Simulation summary

Compound; Space group; Case; Theory; Remark; Result
Sb2Te3; -; recoiling Sb atom, tetradymite structure, bonded to 6 Te, 140-atom cell at 0 K, at r2SCAN+rVV10's lattice, kicked along [-0.38 -0.62 1 0.15], 31° from pointing at a bonded neighbour, on a line that passes 1.5 Å from the Te atom 2.6 Å ahead, one trajectory after a recoil of 7.57 eV; r2SCAN molecular dynamics; -; "PKA displacement magnitude Δr(t = 866.24 fs) 2.64 Å; PKA displacement magnitude Δr(t = 1293.74 fs) 2.62 Å"
WSe2; -; recoiling Se atom, 2H polytype, bonded to 3 W, 150-atom cell at 0 K, at r2SCAN+rVV10's lattice, kicked along [-0.11 -0.89 1 -0.55], 104° from pointing at a bonded neighbour, on a line that passes 1.2 Å from the Se atom 4.9 Å ahead, one trajectory after a recoil of 11.9 eV; r2SCAN molecular dynamics; may be off, as a trajectory didn't conserve energy well; "PKA displacement magnitude Δr(t = 694.47 fs) 5.06 Å; PKA displacement magnitude Δr(t = 1039.47 fs) 5.67 Å"
SiC; P63mc; recoiling C atom, 4H polytype, on one of the polytype's inequivalent sites, bonded to 4 Si, 192-atom cell at 0 K, kicked about 3° off [000-1], 3° from pointing at a bonded neighbour, on a line that passes 0.1 Å from the Si atom 1.9 Å ahead, one trajectory after a recoil of 97.2 eV; r2SCAN molecular dynamics; -; "PKA displacement magnitude Δr(t = 23.81 fs) 2.09 Å; PKA displacement magnitude Δr(t = 36.34 fs) 3.27 Å; PKA displacement magnitude Δr(t = 54.68 fs) 3.62 Å; PKA displacement magnitude Δr(t = 80.24 fs) 3.62 Å; PKA displacement magnitude Δr(t = 121.09 fs) 3.09 Å; PKA displacement magnitude Δr(t = 181.48 fs) 2.52 Å"
AlF3; -; recoil event initiated on the aluminum sublattice, α-AlF3, coordination 6 (F), 176-atom cell at 0 K, knock-on direction ≈3° from [10-10] and 40° from the nearest bonded neighbour, miss distance 1.1 Å to the F atom 1.4 Å ahead, single run with 81 eV recoil energy; r2SCAN molecular dynamics; -; "PKA displacement magnitude Δr(t = 3.28 fs) 0.78 Å; PKA displacement magnitude Δr(t = 4.72 fs) 1.10 Å; PKA displacement magnitude Δr(t = 7.28 fs) 1.64 Å; PKA displacement magnitude Δr(t = 11.01 fs) 2.41 Å; PKA displacement magnitude Δr(t = 15.95 fs) 3.40 Å; PKA displacement magnitude Δr(t = 23.67 fs) 4.56 Å"